Calculated properties

MS0 gives cubic Laves phase TbAl$_2$ a density of states within about 0.4 eV of the Fermi level of 0.803 states/eV per atom, a spin polarisation near the Fermi level of -47.57 % and a largest spin moment on one atom of 5.979 μB.
optB86b-vdW predicts that Ge incorporated on the Si sublattice in CoAl$_6$Si$_2$ (cobalt aluminum silicide) (P$\bar{6}$2m) (doped with 16.7% germanium) has a density of states within about 0.4 eV of the Fermi level of 0.256 states/eV per atom.
HISS gives Cu incorporated on the Co sublattice (14-fold site) in Co$_6$Al$_5$Ge (cobalt aluminum germanide) (Cmmm) (doped with 8.33% copper) a density of states within about 0.4 eV of the Fermi level of 0.256 states/eV per atom, a spin polarisation near the Fermi level of -17.64 %, a net spin moment of the cell of 9.684 μB and a largest spin moment on one atom of 1.249 μB.
r2SCAN+D3(BJ) gives a neutral C vacancy in Hf3ZrC2N2 (C2/m) (32-atom cell) a density of states within about 0.4 eV of the Fermi level of 0.236 states/eV per atom.
HSE06 gives Ir incorporated on the In sublattice in NaCl-type InP (doped with 6.25% iridium) a density of states within about 0.4 eV of the Fermi level of 0.340 states/eV per atom.
HSE06 gives a neutral Sc vacancy in CaScS2 (R-3m) (28-atom cell) a density of states within about 0.4 eV of the Fermi level of 0.287 states/eV per atom.
r2SCAN+D3(BJ) predicts that a neutral Te vacancy (site 3 of 4) in Pt5PdTe12 (C2/m) (36-atom cell) has a density of states within about 0.4 eV of the Fermi level of 0.363 states/eV per atom.
PBEsol predicts that the neutral Fe vacancy (site 1 of 2) in Fe$_6$AlGe (iron aluminum germanide) (P$\bar{6}$m2) (24 atoms/cell) has a density of states within about 0.4 eV of the Fermi level of 0.873 states/eV per atom, a spin polarisation near the Fermi level of -21.05 %, a net spin moment of the cell of 35.07 μB and a largest spin moment on one atom of 2.174 μB.
PBEsol predicts that Zn incorporated on the Au sublattice in MnPd$_9$Au$_2$ intermetallic (P4/mmm) (sublattice concentration 1/4) has a density of states within about 0.4 eV of the Fermi level of 1.020 states/eV per atom, a spin polarisation near the Fermi level of 3.75 % and a largest spin moment on one atom of 3.925 μB.
revTPSS gives WPt$_3$Cu$_2$ intermetallic (P4/mmm) a density of states within about 0.4 eV of the Fermi level of 0.605 states/eV per atom.
HISS gives Al incorporated on the Ge sublattice (next to 4 Ir and 5 Ni) in IrNi$_3$Ge$_2$ (iridium nickel germanide) (Pmc2$_1$) (sublattice concentration 1/8) a density of states within about 0.4 eV of the Fermi level of 0.243 states/eV per atom.
PBEsol predicts that the neutral W vacancy (4-fold site) in W$_3$RhB$_3$ (tungsten rhodium boride) (Cmcm) (42 atoms/cell) has a density of states within about 0.4 eV of the Fermi level of 0.407 states/eV per atom.
AM05 predicts that TiRuIrSn intermetallic (I$\bar{4}$m2) has a density of states within about 0.4 eV of the Fermi level of 0.389 states/eV per atom.
PBEsol predicts that Ir incorporated on the Co sublattice in Fe$_6$CoGe (iron cobalt germanide) (P4/mmm) (sublattice concentration 1/4) has a density of states within about 0.4 eV of the Fermi level of 0.896 states/eV per atom, a spin polarisation near the Fermi level of -16.02 %, a net spin moment of the cell of 57.76 μB and a largest spin moment on one atom of 2.432 μB.
HSE06 gives Pd substituting for Pt in TaMoRu3Pt3 (P-6m2) (1 in 9) a density of states within about 0.4 eV of the Fermi level of 0.461 states/eV per atom.
SCAN+rVV10 predicts that Hf incorporated on the Ta sublattice in TaIrSi (tantalum iridium silicide) (Pnma) (doped with 25% hafnium) has a density of states within about 0.4 eV of the Fermi level of 0.371 states/eV per atom.
LDA gives Au substituting for Co (next to 6 Co and 6 Ru) in Ru2IrCo2 (R3m) (25% Au) a density of states within about 0.4 eV of the Fermi level of 1.307 states/eV per atom, a spin polarisation near the Fermi level of -4.03 % and a largest spin moment on one atom of 0.973 μB.
HISS predicts that Ga incorporated on the Sn sublattice in Pd$_2$CuSn intermetallic (P4/mmm) (sublattice concentration 1/8) has a density of states within about 0.4 eV of the Fermi level of 0.343 states/eV per atom.
PBEsol predicts that C incorporated on the B sublattice (8-fold site) in Mn$_3$AlB$_4$ (manganese aluminum boride) (Pmmm) (sublattice concentration 1/16) has a density of states within about 0.4 eV of the Fermi level of 0.547 states/eV per atom, a spin polarisation near the Fermi level of 17.30 %, a net spin moment of the cell of 9.212 μB and a largest spin moment on one atom of 1.626 μB.
HISS+SOC predicts that InAl$_3$N$_2$P$_2$ (P3m1) has a density of states within about 0.4 eV of the Fermi level of 0.047 states/eV per atom.
r2SCAN+SOC predicts that Ca incorporated on the Nb sublattice in 211 MAX phase Nb$_2$AlC (sublattice concentration 1/16) has a density of states within about 0.4 eV of the Fermi level of 0.340 states/eV per atom.
r2SCAN gives the neutral Al vacancy (next to 9 Al and 2 Ru) in RuRhAl$_{12}$ intermetallic (Amm2) (28 atoms/cell) a density of states within about 0.4 eV of the Fermi level of 0.276 states/eV per atom.
PBEsol predicts that a neutral Pt vacancy (12-fold site) in Ba2CaPt7B2 (C2/m) (36-atom cell) has a density of states within about 0.4 eV of the Fermi level of 0.267 states/eV per atom.
WC predicts that MgRuSi$_4$ (magnesium ruthenium silicide) (Fmmm) has a density of states within about 0.4 eV of the Fermi level of 0.170 states/eV per atom.
PBEsol gives Mn incorporated on the Mo sublattice (4-fold site) in MoRuCoSi$_3$ (molybdenum ruthenium cobalt silicide) (R3m) (sublattice concentration 1/6) a density of states within about 0.4 eV of the Fermi level of 0.379 states/eV per atom.
HSE06 predicts that neutral antisite Pt on the Ag sublattice (next to 5 Ag and 7 Pt) in Pt$_7$Ag$_5$ intermetallic (Pmm2) (36 atoms/cell) has a density of states within about 0.4 eV of the Fermi level of 0.546 states/eV per atom.
PBEsol predicts that neutral antisite W on the Ta sublattice (next to 9 Ta and 5 W) in Ta$_4$W$_3$ intermetallic (I4/mmm) (35 atoms/cell) has a density of states within about 0.4 eV of the Fermi level of 0.785 states/eV per atom.
PBEsol gives Sc3Pd2PtSn3 (P-6) a density of states within about 0.4 eV of the Fermi level of 0.401 states/eV per atom.
HSE06 predicts that the neutral C vacancy (site 4 of 4) in Ta$_5$Nb$_3$C$_8$ (tantalum niobium carbide) (P4/mmm) (32 atoms/cell) has a density of states within about 0.4 eV of the Fermi level of 0.299 states/eV per atom.
r2SCAN predicts that neutral antisite Al on the Pd sublattice in Ta$_2$PdAl$_3$ intermetallic (P6$_3$/mmc) (36 atoms/cell) has a density of states within about 0.4 eV of the Fermi level of 0.327 states/eV per atom.
r2SCAN predicts that MnFe$_2$Pt$_2$Ni$_5$ intermetallic (P4/mmm) has a density of states within about 0.4 eV of the Fermi level of 0.904 states/eV per atom, a spin polarisation near the Fermi level of -55.32 % and a largest spin moment on one atom of 3.775 μB.
MGGAC predicts that Ti$_2$CN (P3m1) has a density of states within about 0.4 eV of the Fermi level of 0.298 states/eV per atom.